When substitutional I on the Se site (next to 1 Ba, 3 Sn and 2 Sr) in BaSrSn2Se4 in P2/m (1 out of 16) is calculated with DFT-LDA, the theoretical largest E_g near the Fermi energy is 0.980 eV and the theoretical energy gap between occupied and unoccupied states is 0.000 eV.
When substitutional Sb on the Ni site in double perovskite La2NiRuO6 (1 out of 4) is calculated with PBE0, the theoretical largest E_g near the Fermi energy is 1.053 eV, the net spin magnetic moment per cell is 11 μ_B and the maximum site-projected spin moment is 1.738 μ_B.
When the neutral Cd vacancy (site 1 of 2) in CdZn2O3 in Pm (24-atom host supercell) is calculated with DSH (remark: doubtful), the theoretical largest E_g near the Fermi energy is 1.579 eV.
When undoped SiO2 (amorphous, fused silica) is measured, the band gap is 9.0 eV (298 K). When neutral Fe in an interstitial position in silica (SiO2) in P1 (48-atom host supercell) is calculated with DD-PBE0 (remark: doubtful), the theoretical largest E_g near the Fermi energy is 4.636 eV.